formula, symmetry, method, remark, ΔHf [eV atom⁻¹]
Pb3SnS3Se, R3m, hybrid DFT (HSE06), -, -0.5
RhCo5, P4/mmm, DFT (PBEsol), -, 0.1
cubic Zr-W-V compound ZrWV2, Fm-3m, RPA@r²SCAN, -, 0.1
tetragonal ZnY2ScC (zinc yttrium scandium carbide), P4/mmm, PET-MAD-S 1.6 (machine-learned potential), -, -0.4
orthorhombic Pd-Rh compound PdRh2, Immm, MACE-MPA-0 (machine-learned potential), -, 0.1
tetragonal Nb-Rh-Zn compound NbRh2Zn, P4/mmm, optB86b-vdW, -, -0.4
orthorhombic Hf-Zr-Pd-Zn compound Hf2ZrPd3Zn6, Imm2, vdW-DF-cx, doubtful: it includes the strain energy of another functional's geometry, -0.4
monoclinic Pb2Zn2STe2Se, Pm, hybrid DFT (HSE06), -, -0.5
tetragonal Mn2NiSi (manganese nickel silicide), P4/mmm, DFT (PBEsol), -, -0.3
tetragonal ordered AlP0.25As0.75, P-4m2, DFT (r2SCAN), -, -0.7
CaGa2As2, R-3m, r²SCAN-L, -, -0.7
tetragonal WTi4C5 (tungsten titanium carbide), I4/m, DFT (PBEsol), -, -0.8
trigonal Ca2GeTe3, P-3m1, DFT (LDA), -, -1.1
tetragonal Mo-Pt-Zn compound MoPt2Zn, P4/mmm, hybrid DFT (HSE06), -, -0.5
NiPt5Fe2, I4/mmm, PET-OMat-S (machine-learned potential), -, -0.2
monoclinic Au-Ag compound Au3Ag2, C2/m, r²SCAN+rVV10, -, -0.1
orthorhombic Mn-Co-Ir-Sn compound MnCoIrSn, Pmmm, MACE-MPA-0 (machine-learned potential), -, -0.1
tetragonal LaRu2Sb2 (lanthanum ruthenium antimonide), I4/mmm, revTPSS, -, -0.5
tetragonal Ta-Hf-W-Mo compound TaHfWMo, P4mm, DFT (PBEsol), -, 0.0
trigonal Ga6N2PAs3, P3m1, DFT (PBEsol), -, -0.1
Ta3TiV2C6, P4mm, hybrid DFT (HSE06), -, -0.7
orthorhombic Ca-Pd-Sn compound Ca2Pd2Sn, Immm, MACE-MPA-0 (machine-learned potential), -, -0.8
Mo3S3Se2Te, P3m1, optB88-vdW, doubtful: it includes the strain energy of another functional's geometry, -0.6
monoclinic Ba2Ag2Se3 (barium silver selenide), C2/m, SevenNet-0 (machine-learned potential), -, -1.2
La2CN2O2, P-3m1, DFT (LDA), -, -2.4
TaRu3, P63/mmc, optB88-vdW, -, -0.2
hexagonal Y-Zr-In compound YZrIn, P63/mmc, DFT (PBEsol), -, -0.3
orthorhombic In3NP2, C222, PET-OMAD-S+D3(BJ) (machine-learned potential), -, 0.0
InGa3BBi5, R3m, DFT (r2SCAN), -, 0.2
tetragonal Ti3NbCN3, P4mm, DFT (r2SCAN), -, -1.6
hexagonal Ba3BPO3, P63/mmc, DFT (PBEsol), -, -2.3
tetragonal AuAlTe2 (gold aluminum telluride), I-42d, hybrid DFT (HSE06), -, -0.4